## PbCdSe2 [Pmc21, No. 26]
DFT-HSE06 results
computed band gap: 2.0 eV

## TaVO5 [Pmc21, No. 26], +4.5% biaxial strain in the (001) plane, other dimensions held
DFT-PBEsol results
remark: doubtful
hole mass (harmonic mean over directions): 5.603 m_e

## Hf3ZrNi4Ga2Sb2 [C2, No. 5]
TASK results
computed band gap: 0.7 eV

## YGaAl2N4 [C2/m]
vdW-DF results
remark: doubtful: it includes the strain energy of another functional's geometry
formation energy: -1.1 eV per atom

## Mg2LaAs2 [P-3m1, No. 164], +3% biaxial strain in the (0001) plane
mBEEF results
volume: 25 Å³ per atom

## Rh3Pt [I4/mmm, No. 139]
DFT-r2SCAN results
density of states within about 0.2 eV of the Fermi level: 1.404 states/eV per atom

## C8H4N2S2 [P21/c], at 1.5 GPa
HSE06+D3 results
remark: doubtful
electron effective mass: 5.39 electron masses

## C4H20B4Cl2N2O6 [P-1, No. 2], at 3 GPa
MACE-MPA-0+D3(BJ) (machine-learned potential) results
shear modulus (Hill average): 7.67 GPa
Young's modulus (Hill average): 21.26 GPa
Poisson's ratio (Hill average): 0.386